Simulation summary

* monoclinic Sr2ScRuO6 (P2_1/c, No. 14): r2SCAN meta-GGA theoretical density 5.47 g/cm3, signed distance to the hull of all other phases (positive above) -70 meV per atom, cohesive energy Ec 5.87 eV atom⁻¹
* Ba2B2O5 (Pbcn): r2SCAN meta-GGA theoretical density 5.05 g/cm3, signed distance to the hull of all other phases (positive above) 24 meV per atom, cohesive energy Ec 6.36 eV atom⁻¹
* trigonal Li7BaBi (P3m1, No. 156): DFT (PBEsol) theoretical density 2.93 g/cm3, signed distance to the hull of all other phases (positive above) 113 meV per atom, N(EF) 0.66 per eV per atom
* cubic Fe2OsIr (Fm-3m, No. 225): r2SCAN meta-GGA theoretical density 15.53 g/cm3, signed distance to the hull of all other phases (positive above) 108 meV per atom, cohesive energy Ec 6.14 eV atom⁻¹, N(EF) 0.46 per eV per atom
* tetragonal Ta8PdCu (P4/m, No. 83), without spin polarization: r2SCAN+rVV10 theoretical density 15.74 g/cm3, cohesive energy Ec 7.45 eV atom⁻¹, N(EF) 0.829 per eV per atom
* monoclinic Sc5Te4Se4 (C2/m, No. 12): r2SCAN+rVV10 theoretical density 4.93 g/cm3, signed distance to the hull of all other phases (positive above) 92 meV per atom, cohesive energy Ec 4.79 eV atom⁻¹, N(EF) 0.15 per eV per atom
* trigonal Co2Si5 (P-3m1, No. 164): r2SCAN meta-GGA theoretical density 4.58 g/cm3, signed distance to the hull of all other phases (positive above) 32 meV per atom, cohesive energy Ec 5.00 eV atom⁻¹, N(EF) 0.26 per eV per atom
* tetragonal Re5RuAl7 (P4/nmm, No. 129): DFT (PBEsol) theoretical density 11.18 g/cm3, signed distance to the hull of all other phases (positive above) 9 meV per atom, N(EF) 0.12 per eV per atom
* rhombohedral Ni5Pt3O12 (R3c, No. 161): r2SCAN+U theoretical density 8.73 g/cm3, signed distance to the hull of all other phases (positive above) 29 meV per atom, N(EF) 0.28 per eV per atom
* monoclinic DyY3S6 (P2_1/m, No. 11): r2SCAN+rVV10 theoretical density 4.50 g/cm3, signed distance to the hull of all other phases (positive above) 14 meV per atom
* monoclinic Rh5IrSe8 (P2/m, No. 10): r2SCAN meta-GGA theoretical density 8.54 g/cm3, signed distance to the hull of all other phases (positive above) 79 meV per atom, cohesive energy Ec 4.30 eV atom⁻¹, N(EF) 0.38 per eV per atom
* FeBeSi (I4mm): r2SCAN meta-GGA theoretical density 5.40 g/cm3, signed distance to the hull of all other phases (positive above) 17 meV per atom, cohesive energy Ec 4.63 eV atom⁻¹; vs experiment: FeBeSi (Γ): density 5.13 g/cm³
* orthorhombic Li13Zn11N12 (Pmm2, No. 25): r2SCAN meta-GGA theoretical density 4.73 g/cm3, signed distance to the hull of all other phases (positive above) 15 meV per atom, cohesive energy Ec 3.00 eV atom⁻¹, N(EF) 0.17 per eV per atom
* cubic Hf4Ir7Ge6 (Im-3m, No. 229): r2SCAN meta-GGA theoretical density 15.31 g/cm3, signed distance to the hull of all other phases (positive above) -33 meV per atom, cohesive energy Ec 6.60 eV atom⁻¹, N(EF) 0.19 per eV per atom
* Ga3AlN4 (Pmn21): r2SCAN meta-GGA theoretical density 5.43 g/cm3, signed distance to the hull of all other phases (positive above) 2 meV per atom, cohesive energy Ec 4.78 eV atom⁻¹
* Ti4Ni3Pd9 (P-6m2): r2SCAN meta-GGA theoretical density 9.83 g/cm3, signed distance to the hull of all other phases (positive above) 39 meV per atom, cohesive energy Ec 4.92 eV atom⁻¹, N(EF) 0.25 per eV per atom